First-principles data

| compound | case | theory | remark | principal ¹⁷O hyperfine value (smallest in size) [MHz] | principal ¹⁷O hyperfine value (middle in size) [MHz] | principal ¹⁷O hyperfine value (largest in size) [MHz] | core-polarization part of the isotropic ¹⁷O hyperfine coupling [MHz] |
|---|---|---|---|---|---|---|---|
| sapphire (alumina) | Hf-on-Al substitution complexed with an Al vacancy, charge +1, spin 3/2, about C1 symmetry, nucleus: O with 3 Al at 1.87 to 1.95 Å, with the most spin | hybrid DFT (HSE06) | the ground state is unsure | 23.9 | 24.9 | -99.1 | 34.8 |